Computed values

r2SCAN predicts that the 193Ir Mössbauer spectrum of trigonal Sr<sub>2</sub>IrZn<sub>6</sub> (P-3m1) has a ΔE<sub>Q</sub>(Ir) of -0.23 mm/s, an EFG V<sub>zz</sub> (Ir) of -1.49 ×10²¹ V/m² and an EFG asymmetry parameter η at the Ir site of 0.00.
r2SCAN gives the 197Au Mössbauer spectrum of tetragonal Ti<sub>10</sub>AuSb<sub>5</sub> (I422) a ΔE<sub>Q</sub>(Au) of 1.43 mm/s, an EFG V<sub>zz</sub> (Au) of 13.5 ×10²¹ V/m² and an EFG asymmetry parameter η at the Au site of 0.00.
r2SCAN gives the 197Au Mössbauer spectrum of tetragonal BaPtAuSn<sub>2</sub> (P4/nmm) a ΔE<sub>Q</sub>(Au) of -0.21 mm/s, an EFG V<sub>zz</sub> (Au) of -1.93 ×10²¹ V/m² and an EFG asymmetry parameter η at the Au site of 0.00.
r2SCAN gives the 197Au Mössbauer spectrum of orthorhombic LaAuZn<sub>2</sub> (Cmcm) a ΔE<sub>Q</sub>(Au) of 2.75 mm/s, an EFG V<sub>zz</sub> (Au) of 25.3 ×10²¹ V/m² and an EFG asymmetry parameter η at the Au site of 0.38.
r2SCAN predicts that the 193Ir Mössbauer spectrum of rhombohedral BaRhIr<sub>2</sub>Ga<sub>4</sub> (R-3m) has a ΔE<sub>Q</sub>(Ir) of -0.06 mm/s, an EFG V<sub>zz</sub> (Ir) of -0.36 ×10²¹ V/m² and an EFG asymmetry parameter η at the Ir site of 0.00.
r2SCAN+rVV10 gives the 197Au Mössbauer spectrum of rhombohedral Cs<sub>3</sub>Au<sub>3</sub>As<sub>2</sub> (R-3m) a ΔE<sub>Q</sub>(Au) of -5.48 mm/s, an EFG V<sub>zz</sub> (Au) of -51.6 ×10²¹ V/m² and an EFG asymmetry parameter η at the Au site of 0.12.
r2SCAN gives the 197Au Mössbauer spectrum of monoclinic La<sub>4</sub>Pt<sub>5</sub>Au<sub>2</sub> (P2/m) a ΔE<sub>Q</sub>(Au) of 4.40 mm/s, an EFG V<sub>zz</sub> (Au) of 37.0 ×10²¹ V/m² and an EFG asymmetry parameter η at the Au site of 0.88.
r2SCAN predicts that the 193Ir Mössbauer spectrum of monoclinic Mg<sub>2</sub>Ir<sub>2</sub>Si<sub>3</sub> (C2/m) has a ΔE<sub>Q</sub>(Ir) of -1.74 mm/s, an EFG V<sub>zz</sub> (Ir) of -10.6 ×10²¹ V/m² and an EFG asymmetry parameter η at the Ir site of 0.62.